formula & symmetry & case & theory & remark & ΔE_sub [eV] \\
\hline
tetragonal Mg2Ir5B2Ge & P4/mbm & P incorporated on the B sublattice, substitution level 1/8 & PET-OMat-S (machine-learned potential) & - & 0.9 \\
Ca6YSe8 & I4/mmm & Hf substituting for Ca, 1 in 12 & HSE & - & -1.9 \\
rhombohedral Si7CGe6 & R3 & B incorporated on the Si sublattice (site 2 of 3), substitution level 1/14 & rVV10 & doubtful: it includes the strain energy of another functional's geometry & 1.2 \\
tetragonal Mg4IrCu & I422 & Ag incorporated on the Mg sublattice, substitution level 1/32 & BLYP & doubtful: it includes the strain energy of another functional's geometry & 0.6 \\